formula, symmetry, system, method, remark, result
"zinc-doped BeO, hexagonal BN-like polymorph with planarity enforced, 33.3% cation-site doping", -, "cell and ions relaxed to zero stress, single Be₃₂Zn₁₆O₄₈ SQS cell", DFT-LDA, not checked against measurements, unit-cell dimension a 2.889 Å; c 4.759 Å
layered hexagonal polymorph of AlN (kept unbuckled) containing 8.33% silicon in its cation sublattice and 8.33% carbon in its anion sublattice, -, "cell and ions relaxed to zero stress, single Al₄₄Si₄C₄N₄₄ SQS cell", r2SCAN meta-GGA, not checked against measurements, unit-cell dimension a 3.280 Å; c 4.190 Å
"Zr-doped layered hexagonal AlN with charge-compensating cation vacancies (Zr on 6.25%, vacancies on 2.08% of cation sites), layers held flat", -, "pinned to the wurtzite polymorph's (0001) surface mesh, biaxial in-plane strain of -2%, cation disorder from a single Al₄₄Zr₃N₄₈ SQS", DFT-LDA, not checked against measurements, unit-cell dimension a 3.071 Å; c 4.503 Å
GaN in the NaCl (B1) structure containing 6.25% magnesium and 2.08% molybdenum on the metal sites, -, "cell and ions relaxed to zero stress, single Ga₄₄Mg₃MoN₄₈ SQS cell", DFT-LDA, not checked against measurements, unit-cell dimension a 4.195 Å
dysprosium-doped TiO₂ anatase with interstitial hydrogen (1 Dy in place of Ti and 1 H_int in 16 formula units), -, "space group P1, fully optimized lattice, most stable atomic arrangement found, axes referred to ideal anatase with a ≤ b", DFT-LDA, not checked against measurements, length of lattice vector a 3.759 Å; b-axis length 3.759 Å; lattice constant c 9.658 Å; cell volume divided by the number of formula units 34.12 Å³; maximum deviation of the cell angles from 90° 0.4 deg
TiAl (titanium aluminide), #123, "L10 structure, under a constant hydrostatic tension of 2 GPa", r2SCAN meta-GGA, -, length of lattice vector a 3.998 Å; lattice constant c 4.086 Å
sphalerite-type Zn₀.₆₇Mg₀.₃₃O with Al occupying 8.33% of the cation sublattice and compensating vacancies occupying 4.17% of it, -, "cell and ions relaxed to zero stress, single Zn₂₆Mg₁₆Al₄O₄₈ SQS cell", DFT-LDA, not checked against measurements, unit-cell dimension a 4.480 Å
AlN in the NaCl (B1) structure containing 12.5% zinc and 4.17% tungsten on the metal sites, -, "cell and ions relaxed to zero stress, single Al₄₀Zn₆W₂N₄₈ SQS cell", DFT-LDA, not checked against measurements, unit-cell dimension a 4.066 Å
Zr, P63/mmc, -, RPBE, -, length of lattice vector a 3.262 Å; lattice constant c 5.205 Å
zinc blende GaN with Zn on 25% of the cation sites and Ge on 25% of the cation sites, -, "stress-free, one quasi-random Ga24Zn12Ge12N48 cell", DFT (PBEsol), not checked against measurements, unit-cell dimension a 4.503 Å
S-substituted anatase TiO₂ (1 S on O sites per 16 formula units), -, "stress-free, space group P1, the ideal anatase cell's axes a ≤ b", r2SCAN+rVV10, not checked against measurements; functionals give different space groups, length of lattice vector a 3.776 Å; b-axis length 3.815 Å; lattice constant c 9.593 Å; cell volume divided by the number of formula units 34.55 Å³; maximum deviation of the cell angles from 90° 0.4 deg
cubic zinc-blende AlN with 12.5% of the cations substituted by Sr and 12.5% by Ge, -, "cell and ions relaxed to zero stress, single Al₃₆Sr₆Ge₆N₄₈ SQS cell", DFT-LDA, not checked against measurements, unit-cell dimension a 4.483 Å